DFT results

1. pristine β-Si3N4(0001), B atom (in BF2; bonded to 2 F, and to N of the surface) of reacted BF3 (split into BF2 (on N and Si) and F (on Si)), surface coverage 0.67 nm⁻²: r²SCAN ΔSCF on r²SCAN+rVV10 geometries (remark: its lab check passed, but had no case like this; the surface is metastable, as it has a lower form; other products may be lower; less sure, as electrons probably drifted into a level that the hole pulls down) BE(B 1s) relative to E_vac of the surface prior to adsorption (single-line experimental calibration) 200.11 eV
2. bare W(110), B atom (in BCl2; bonded to 2 Cl, and to 3 W of the surface) of the adsorbed product of the step BCl3 → BCl2* + Cl*, coverage 0.88 per nm²: RPBE ΔSCF on r²SCAN+rVV10 geometries (remark: its lab check passed, but had no case like this; the product may have lower forms) B 1s binding energy (referenced to the Fermi level, calibrated to one measured line) 190.04 eV
3. bare monoclinic HfO2(001), B atom (in BF2; bonded to 2 F, and to 2 O of the surface) of reacted BF3 (split into BF2 (on Hf and O) and F (on Hf)), coverage 0.95 per nm²: PBEsol ΔSCF on r²SCAN+rVV10 geometries (remark: its lab check passed, but had no case like this; the surface is metastable, as it has a lower form; other products may be lower) BE(B 1s) relative to E_vac of the surface prior to adsorption (single-line experimental calibration) 199.15 eV